## gaseous GeCl3(NEtMe), name: trichloro(ethylmethylamino)germane
G0W0@ωB97X-D3(BJ)//ωB97X-D3(BJ) results
remark: not checked against measurements
binding energy of occupied level 17 (counted from the highest, with levels of like energy grouped): 20.4 eV
binding energy of occupied level 18 (counted from the highest, with levels of like energy grouped): 22.3 eV
binding energy of occupied level 19 (counted from the highest, with levels of like energy grouped): 24.4 eV
binding energy of occupied level 20 (counted from the highest, with levels of like energy grouped): 25.0 eV
binding energy of occupied level 21 (counted from the highest, with levels of like energy grouped): 26.1 eV
binding energy of occupied level 22 (counted from the highest, with levels of like energy grouped): 28.4 eV